Simulation summary

| Compound | Symmetry | System | Theory | Remark | Result |
|---|---|---|---|---|---|
| cubic ZrN | - | +4.5% shear deformation between [001] and [110] | optPBE-vdW | doubtful | energy relative to the unstrained cell 7.837 meV/atom |
| AgAlS2 | R-3m | under biaxial strain of +2% in the (0001) plane | WC | - | energy relative to the unstrained cell 6.308 meV/atom; mean in-plane stress, positive in tension 2.461 GPa |
| ordered In0.5GaAl0.5O3 | R-3 | under biaxial strain of +0.75% in the (0001) plane | r2SCAN+D3(BJ)-ATM | - | energy relative to the unstrained cell 1.881 meV/atom; mean in-plane stress, positive in tension 3.820 GPa |
| rock-salt YN | Fm-3m | under biaxial strain of +1.5% in the (001) plane | vdW-DF | - | energy relative to the unstrained cell 6.587 meV/atom; mean in-plane stress, positive in tension 4.562 GPa |
| LiHSe | Cc | +1.6% strain applied along the [001] axis | r2SCAN | - | energy relative to the unstrained cell 0.375 meV/atom; uniaxial stress, positive in tension 0.414 GPa |
| zinc-blende ZnSe | F-43m | +3.38% shear deformation between [110] and [001] | PET-OMat-S (machine-learned potential) | - | energy relative to the unstrained cell 3.248 meV/atom; shear stress 1.289 GPa |
| Pt4AgTiCu4 | Pmmm | (100)-plane biaxial strain: -4.5%, cell clamped out of plane | CHGNet 0.3.0 (machine-learned potential) | - | energy relative to the unstrained cell 80.18 meV/atom; mean in-plane stress, positive in tension -23.66 GPa |
| NbTe2Br2 | P-1 | under biaxial strain of +1.5% in the (001) plane | PET-OMat-S+D3(BJ) (machine-learned potential) | - | energy relative to the unstrained cell 3.491 meV/atom; mean in-plane stress, positive in tension 1.282 GPa |